Simulation summary

- Ba8Au2P2TeSeS2 (Pm): SCAN+rVV10 (remark: doubtful: it includes the strain energy of another functional's geometry) energy of mixing from Ba4AuPSeS and Ba4AuPTeS in the Pm structure -10.60 meV/atom